DFT results

[r2SCAN on HSE06 geometries] monoclinic zirconia, N_O-Ta_Zr pair, charge -1, spin 1/2, on the O site with 4 Zr at a mean 2.21 Å, about C1 symmetry, nucleus: O with 1 Ta at 2.13 Å and 3 Zr at 2.19 to 2.28 Å, 2.13 Å from the atom with the most spin: eQV_zz/h at the ¹⁷O nucleus = -0.96 MHz, spin density integrated over the atom's Voronoi cell = 0.048 electrons
[DD-PBE0 on HSE06 geometries] β-Ga2O3 [C2/m], Fe on Ga's site, charge -1, spin 2, on the Ga site with 6 O at a mean 2.00 Å, about Cs symmetry, nucleus: O with 3 Ga at 1.84 to 2.04 Å and 1 Fe at 2.10 Å, 2.1 Å from the atom with the most spin, mean of 3 alike (remark: the sign means little, as η is near 1): eQV_zz/h at the ¹⁷O nucleus = 3.43 MHz
[r2SCAN on HSE06 geometries] α-alumina, Os_Al, charge 0, spin 1/2, about C3 symmetry, nucleus: O with 3 Al at 1.82 to 1.96 Å and 1 Os at 2.02 Å, 2.02 Å from the atom with the most spin, mean of 3 alike: eQV_zz/h at the ¹⁷O nucleus = -3.14 MHz, spin density integrated over the atom's Voronoi cell = 0.038 electrons
[r2SCAN on HSE06 geometries] ordered Hf₀.₅Zr₀.₅O₂ [Pc, no. 7], Ti_Hf-Y_Hf pair, polar orthorhombic phase, Hf and Zr in alternate (001) planes, charge 0, spin 1/2, about C1 symmetry, nucleus: O with 1 Ti at 1.87 Å, 1 Zr at 2.25 Å and 1 Y at 2.55 Å, 2.26 Å from the atom with the most spin (remark: a lower, rearranged state exists): eQV_zz/h at the ¹⁷O nucleus = -5.17 MHz, spin density integrated over the atom's Voronoi cell = 0.363 electrons
[PBEsol on HSE06 geometries] monoclinic hafnium oxide [P2₁/c, no. 14], Sc_Hf-Sn_Hf pair, charge 0, spin 1/2, about C1 symmetry, nucleus: O with 3 Hf at 2.04 to 2.19 Å, 2.69 Å from the atom with the most spin (remark: the sign means little, as η is near 1): eQV_zz/h at the ¹⁷O nucleus = -1.40 MHz
[r2SCAN on HSE06 geometries] tetragonal rutile tin dioxide, Sb_Sn-Zn_Sn pair, charge 0, spin 1/2, about Cs symmetry, nucleus: O with 2 Sn at 2.13 to 2.16 Å and 1 Zn at 2.27 Å, with the most spin: eQV_zz/h at the ¹⁷O nucleus = -11.2 MHz, spin density integrated over the atom's Voronoi cell = 0.787 electrons
[r2SCAN on HSE06 geometries] anatase TiO2 [I41/amd], Mg on Ti's site next to N on O's site, charge 0, spin 1/2, about Cs symmetry, nucleus: O with 1 N at 1.36 Å and 3 Ti at 2.06 to 2.60 Å, 1.36 Å from the atom with the most spin: eQV_zz/h at the ¹⁷O nucleus = -10.2 MHz, spin density integrated over the atom's Voronoi cell = 0.290 electrons
[r2SCAN on HSE06 geometries] A-type lanthanum oxide, Sb_La, charge -1, spin 1/2, about Cs symmetry, nucleus: O with 5 La at 2.43 to 2.82 Å, 2.8 Å from the atom with the most spin (remark: this charge is never the stable one; the sign means little, as η is near 1): eQV_zz/h at the ¹⁷O nucleus = 0.33 MHz
[r2SCAN on HSE06 geometries] alpha-quartz germanium dioxide, F_O-V_Ge pair, charge 0, spin 1/2, about C1 symmetry, nucleus: O with 2 Ge at 1.74 to 1.75 Å, 2.88 Å from the atom with the most spin: eQV_zz/h at the ¹⁷O nucleus = -7.29 MHz, spin density integrated over the atom's Voronoi cell = 0.017 electrons
[r2SCAN on HSE06 geometries] zircon-type hafnium silicate, P_Si-Y_Hf pair, charge -1, spin 1/2, about C1 symmetry, nucleus: O with 1 P at 1.58 Å, 1 Hf at 2.24 Å and 1 Y at 2.32 Å, 1.58 Å from the atom with the most spin (remark: this charge is never the stable one): eQV_zz/h at the ¹⁷O nucleus = -5.48 MHz, spin density integrated over the atom's Voronoi cell = 0.015 electrons
[PBEsol on HSE06 geometries] tetragonal SrTiO3 [I4/mcm], Na on Sr's site next to Na on Sr's site, charge -1, spin 1/2, about C1 symmetry, nucleus: O with 2 Ti at 1.90 to 1.98 Å and 2 Sr at 2.69 to 2.73 Å, 2.72 Å from the atom with the most spin, mean of 2 alike (remark: this charge is never the stable one; some of the distortion may be the host's own; the sign means little, as η is near 1): eQV_zz/h at the ¹⁷O nucleus = -1.10 MHz
[r2SCAN on HSE06 geometries] α-quartz silica [P3₂21, no. 154], Ge_Si-Sn_Si pair, charge -1, spin 1/2, about C1 symmetry, nucleus: O with 1 Si at 1.58 Å and 1 Sn at 1.98 Å, 1.98 Å from the atom with the most spin (remark: a lower, rearranged state exists): eQV_zz/h at the ¹⁷O nucleus = -4.83 MHz, spin density integrated over the atom's Voronoi cell = 0.021 electrons
[r2SCAN on HSE06 geometries] zirconium silicate [I4₁/amd, no. 141], P_Si-V_O pair, charge 0, spin 1/2, about Cs symmetry, nucleus: O with 1 Si at 1.63 Å and 2 Zr at 2.12 to 2.28 Å, 5.77 Å from the atom with the most spin: eQV_zz/h at the ¹⁷O nucleus = -2.77 MHz, spin density integrated over the atom's Voronoi cell = 0.008 electrons
[r2SCAN on HSE06 geometries] cubic yttrium oxide, Hf_Y-Hᵢ pair, charge +1, spin 1/2, on the Y site with 6 O at a mean 2.28 Å, about C1 symmetry, nucleus: O with 4 Y at 2.26 to 2.33 Å and 1 H at 2.48 Å, 2.48 Å from the atom with the most spin (remark: this charge is never the stable one): eQV_zz/h at the ¹⁷O nucleus = -1.17 MHz, spin density integrated over the atom's Voronoi cell = 0.058 electrons